{"compound": "ZnNbO3F", "space_group": "C2/m, No. 12", "system": "at a temperature of 600 K", "method": "r²SCAN", "κph [W/mK]": 2.8, "isotopically pure lattice thermal conductivity [W/mK]": 2.8, "polycrystalline lattice thermal conductivity (100 nm grain size) [W/mK]": 2.4, "lattice thermal diffusivity [mm²/s]": 0.96, "constant-volume heat capacity [MJ/(m³ K)]": 2.87, "mode-heat-capacity-weighted average anharmonic linewidth as a percentage of frequency": 6.5}
{"compound": "copper magnesium oxide (CuMg5O6)", "space_group": "C2/m, No. 12", "system": "at a temperature of 300 K", "method": "r²SCAN", "κ_lat (a axis) [W/mK]": 13, "lattice thermal conductivity κl in the b direction [W/mK]": 14, "κL along c [W/mK]": 13}
{"compound": "MnTe2S6", "space_group": "C2/m, No. 12", "system": "at a temperature of 600 K", "method": "r2SCAN+rVV10", "lattice thermal conductivity κl in the b direction [W/mK]": 3.6}
{"compound": "ordered Mg0.25Cd0.5Zn0.25Te", "space_group": "I-4, No. 82", "system": "at a temperature of 300 K", "method": "r2SCAN+rVV10", "κph [W/mK]": 4.7, "isotopically pure lattice thermal conductivity [W/mK]": 4.8, "polycrystalline lattice thermal conductivity (100 nm grain size) [W/mK]": 2.0, "lattice thermal diffusivity [mm²/s]": 3.8, "constant-volume heat capacity [MJ/(m³ K)]": 1.23, "mode-heat-capacity-weighted average anharmonic linewidth as a percentage of frequency": 1.5}
{"compound": "YAu2(SO4)4", "space_group": "C2/m, No. 12", "system": "at a temperature of 300 K", "method": "r²SCAN", "κ_lat (a axis) [W/mK]": 1.8, "lattice thermal conductivity κl in the b direction [W/mK]": 2.9, "κL along c [W/mK]": 1.4}
{"compound": "copper gold sulfide (CuAuS)", "space_group": "Cmcm, No. 63", "system": "at a temperature of 300 K", "method": "r²SCAN", "κph [W/mK]": 3.0, "isotopically pure lattice thermal conductivity [W/mK]": 3.0, "polycrystalline lattice thermal conductivity (100 nm grain size) [W/mK]": 2.3, "lattice thermal diffusivity [mm²/s]": 1.6, "constant-volume heat capacity [MJ/(m³ K)]": 1.85, "mode-heat-capacity-weighted average anharmonic linewidth as a percentage of frequency": 3.3}
{"compound": "magnesium cadmium zinc oxide (Mg30CdZnO32)", "space_group": "P4/mmm, No. 123", "system": "at a temperature of 300 K", "method": "r²SCAN", "κ_lat (a axis) [W/mK]": 21, "lattice thermal conductivity κl in the b direction [W/mK]": 21, "κL along c [W/mK]": 23}
{"compound": "SnP2N4", "space_group": "Cmm2", "system": "at 300 K", "method": "r²SCAN", "κph [W/mK]": 13, "isotopically pure lattice thermal conductivity [W/mK]": 13, "polycrystalline lattice thermal conductivity (100 nm grain size) [W/mK]": 4.3, "lattice thermal diffusivity [mm²/s]": 7.1, "constant-volume heat capacity [MJ/(m³ K)]": 1.80, "mode-heat-capacity-weighted average anharmonic linewidth as a percentage of frequency": 0.67}
{"compound": "strontium platinum oxide (Sr3PtO6)", "space_group": "R-3, No. 148", "system": "at a temperature of 600 K", "method": "r²SCAN", "κ_lat (a axis) [W/mK]": 2.9, "lattice thermal conductivity κl in the b direction [W/mK]": 2.9, "κL along c [W/mK]": 2.1}
{"compound": "calcium magnesium phosphide (Ca2MgP2)", "space_group": "Cmc21, No. 36", "system": "at a temperature of 300 K", "method": "r²SCAN", "κph [W/mK]": 3.9, "isotopically pure lattice thermal conductivity [W/mK]": 3.9, "polycrystalline lattice thermal conductivity (100 nm grain size) [W/mK]": 2.7, "lattice thermal diffusivity [mm²/s]": 2.4, "constant-volume heat capacity [MJ/(m³ K)]": 1.60, "mode-heat-capacity-weighted average anharmonic linewidth as a percentage of frequency": 1.4}
{"compound": "silver bismuth indium sulfide (AgBiIn4S8)", "space_group": "R3m, No. 160", "system": "at a temperature of 300 K", "method": "r²SCAN", "κ_lat (a axis) [W/mK]": 1.6, "lattice thermal conductivity κl in the b direction [W/mK]": 1.6, "κL along c [W/mK]": 1.9}
{"compound": "barium yttrium indium oxide (Ba2YInO5)", "space_group": "Cmc21, No. 36", "system": "at a temperature of 300 K", "method": "r²SCAN", "κ_lat (a axis) [W/mK]": 3.9, "lattice thermal conductivity κl in the b direction [W/mK]": 1.8, "κL along c [W/mK]": 1.6}
{"compound": "Sr2CaS3", "space_group": "P-3m1", "system": "at 600 K", "method": "r2SCAN+rVV10", "κ_lat (a axis) [W/mK]": 4.1, "lattice thermal conductivity κl in the b direction [W/mK]": 4.1, "κL along c [W/mK]": 3.6}
{"compound": "α-mercurous molybdate", "system": "at a temperature of 300 K", "method": "r2SCAN+rVV10", "κph [W/mK]": 2.3, "isotopically pure lattice thermal conductivity [W/mK]": 2.3, "polycrystalline lattice thermal conductivity (100 nm grain size) [W/mK]": 1.7, "lattice thermal diffusivity [mm²/s]": 1.1, "constant-volume heat capacity [MJ/(m³ K)]": 2.09, "mode-heat-capacity-weighted average anharmonic linewidth as a percentage of frequency": 3.2}
{"compound": "strontium phosphide (Sr3P14)", "space_group": "P21/c, No. 14", "system": "at a temperature of 300 K", "method": "r²SCAN", "κ_lat (a axis) [W/mK]": 0.70, "lattice thermal conductivity κl in the b direction [W/mK]": 0.43, "κL along c [W/mK]": 0.55}
{"compound": "Cu2ZnGeTe3S", "space_group": "Cm, No. 8", "system": "at a temperature of 300 K", "method": "r2SCAN+rVV10", "κ_lat (a axis) [W/mK]": 7.4, "lattice thermal conductivity κl in the b direction [W/mK]": 7.4, "κL along c [W/mK]": 6.7}